DFT results

Task: estimate the r²SCAN result for wurtzite AlN with Zn on 12.5% of the cation sites and Si on 12.5% of the cation sites (stress-free, one quasi-random Al36Zn6Si6N48 cell, uniform polarization reversal through the layered hexagonal structure) (remark: the same calculation in r2SCAN+rVV10 missed its lab check; real films switch at far lower fields).
Answer: E_c (intrinsic, max. path slope, forward) 38.0 MV/cm and backward intrinsic coercive field (maximum-slope estimate from the switching path) 37.7 MV/cm

Q: What does one-shot HSE06 on r²SCAN+rVV10 orbitals and geometries give for a substrate-free HfO₂ film 5 cation layers thick, cut parallel to the (101) plane of the tetragonal P42/nmc crystal (Miller indices referred to a 3.6 × 3.6 × 5.2 Å cell, 4 HF adsorbed per 45 Å² surface cell on each side) (remark: not checked against measurements)?
A: The bulk energy of the parent phase with respect to monoclinic P21/c bulk is 155.5 meV per cation.

Q: What does scalar-relativistic PBE0 give for the Pd–Hg pair (neutral atoms, isolated) (lowest state identified, spin-unrestricted SCF) (remark: unlike r2SCAN's)?
A: The excess of α over β electrons at an interatomic distance of 0.5 Å is 2 and the excess of α over β electrons at an interatomic distance of 1 Å is 0.00.

Q: What does LDA give for 4 ML MoSe₂ with layer sequence (AbA)(BcB)(CaC)(AbA) (planes listed from the bottom, A/B/C for anions, doped via symmetric top and back gates, Fermi-Dirac smearing of 300 K, atomic coordinates frozen) (remark: not checked against measurements; rough if the carriers fill a light pocket)?
A: The Fermi energy minus valence-band-edge energy at a sheet hole density of 3×10¹³ cm⁻² is -64 meV, the Fermi energy minus valence-band-edge energy at a sheet hole density of 1×10¹³ cm⁻² is -11 meV, the Fermi energy minus valence-band-edge energy at a sheet hole density of 0.3×10¹³ cm⁻² is 30 meV, the Fermi energy measured from the conduction band edge at a sheet electron density of 0.3×10¹³ cm⁻² is -67 meV, the Fermi energy measured from the conduction band edge at a sheet electron density of 1×10¹³ cm⁻² is -34 meV and the Fermi energy measured from the conduction band edge at a sheet electron density of 3×10¹³ cm⁻² is 2 meV.

Q: What does HISS give for P on O's site in InGaZnO4 [P2/m] (with its cations ordered, on the O site with 3 In + 1 Zn neighbours at a mean 2.12 Å, net spin 0 μB at charge +7 and 1 μB at charge +6, in a metastable form at charge +6) (remark: it has rearranged away from the named sites; one charge is never the lowest (negative U); an unsure charge correction)?
A: The configuration-coordinate difference ΔQ between the q = +7 and q = +6 equilibrium geometries is 5.56 amu^½ Å and the largest atomic displacement between the +7 and +6 charge states is 0.45 angstrom.

Task: estimate the RPBE//r²SCAN+rVV10 result for the reaction SiH2* → Si* + H2(g) (elimination from an adsorbed fragment; the group's H leaves with one of its own H atoms) bridging the two atoms of one dimer (Ge and Ge) on otherwise H-covered Ge(001) with a (2×1) reconstruction (in-plane supercell area 2.56 nm²) (remark: not checked against measurements; a higher saddle may lie on the way; the saddle covers only part of the step).
Answer: E_a 1.67 eV and E_b,rev referenced to the adsorbed products 0.55 eV

Q: What does optB88-vdW//r²SCAN+rVV10 give for the reaction O-H* + HfCp(NMe2)3 → O-Hf(C5H5)(NMe2)2* + HNMe2 (HfCp(NMe2)3 = (cyclopentadienyl)tris(dimethylamido)hafnium) at a full inhibitor layer of butanoic acid (bound by nPrCOOH + OH* → C4H7O2* + H2O; 3.4 per nm²), less one molecule per cell, on a-SiO₂ with a surface OH coverage of 4.1 per nm² (in-plane cell area 1.45 nm²) (remark: not checked against measurements; one patch of a glass that a learned potential made; the separated products may be too high; the slab has a lower form)?
A: The ΔE_rxn (separated reactants → separated products) is -1.94 eV.

Q: What does HSE give for the v_C–Ti_Si center in 4H-SiC (4H polytype, charge -1, spin 1/2, on the hexagonal site of C and the quasi-cubic site of Si, about Cs symmetry, nucleus: C with 4 Si at 1.86 to 1.89 Å, 3.61 Å from the atom with the most spin, mean of 2 alike)?
A: The isotropic ¹³C hyperfine coupling constant is 6.01 MHz, the b(¹³C) (where A∥ = a + 2b) is 1.74 MHz, the net unpaired spin inside the atomic Voronoi polyhedron is 0.014 electrons, the s-projected spin magnetization within the atom's PAW sphere is 0.001 electrons and the p-orbital spin population in the atom's PAW sphere is 0.007 electrons.

Task: estimate the optB88-vdW//rev-vdW-DF2 result for the bond scission step C₂H₂* → CHC* + H* on the Al/Ni-terminated (110) facet of NiAl decorated with Al adatoms at 12.8 nm⁻² (slab cell with a surface area of 0.94 nm²) (remark: not checked against measurements; an adsorbed state may be short-lived).
Answer: reaction energy at infinite separation of the adsorbed species 0.73 eV

Task: estimate the detailed balance with unit sticking on rev-vdW-DF2 result for MoCl5 adsorbed on Mo(110) (remark: this method missed its lab check on binding energies; some starts fell apart, so it may be short-lived).
Answer: log10 k_des (s⁻¹) at 200 °C -48.5, log10 k_des (s⁻¹) at 300 °C -36.9 and log10 k_des (s⁻¹) at 400 °C -28.8

Q: What does r²SCAN+rVV10 give for FC6H4NH2 adsorbed on a-Al₂O₃ with a surface OH coverage of 7.2 per nm² (in-plane cell area 1.11 nm²) (remark: one patch of a glass that a learned potential made; the slab has a lower form)?
A: The closest N···Al contact, N of the molecule to Al of the surface is 2.10 angstrom and the Bader charge of the adsorbate is 0.03 e.

Task: estimate the r²SCAN+rVV10 result for 3L WS₂ (AbA-BcB-CaC) (stacking read from the bottom up, capitals denote anions, doped in a symmetric double-gate geometry, carrier temperature 300 K, ions clamped, steps taken as upper minus lower vacuum after extrapolating each to halfway between the outermost atomic planes) (remark: this method missed its lab check).
Answer: Δφ (3×10¹³ holes/cm²) -50.1 mV, Δφ (1×10¹³ holes/cm²) -85.2 mV, Δφ (0.3×10¹³ holes/cm²) -100.8 mV, potential step at zero carrier density -107.9 mV, ΔV at n_e = 0.3×10¹³ cm⁻² -81.0 mV and ΔV at n_e = 1×10¹³ cm⁻² -46.6 mV